First-principles data

We ran r²SCAN on Co diffusion along the Σ5 (310)[001] symmetric tilt grain boundary in fcc Cu (remark: this method missed its lab check) and found that its migration barrier of the pair of substitutional Co and a vacancy on Cu sites (along [001]) is 0.66 eV, its migration barrier of the pair of substitutional Co and a vacancy on Cu sites (along [1-30]) is 0.83 eV, its migration barrier of the Co interstitial or interstitialcy (along [001]) is 0.54 eV and its migration barrier of the Co interstitial or interstitialcy (along [1-30]) is 0.91 eV. When Co diffusion along the coincidence interface of Cu(111) with two sheets of graphene (cell matching 12:13, misorientation 16.1°, strain on graphene -1.5%/-1.5%) is calculated with r²SCAN+rVV10 (remark: the same calculation in r2SCAN missed its lab check; an idealized interface), the migration barrier of the pair of substitutional Co and a vacancy on Cu sites (along [-101]) is 0.83 eV, the migration barrier of the pair of substitutional Co and a vacancy on Cu sites (along [1-21]) is 0.83 eV, the migration barrier of the Co interstitial or interstitialcy (along [-101]) is 0.39 eV and the migration barrier of the Co interstitial or interstitialcy (along [1-21]) is 0.39 eV.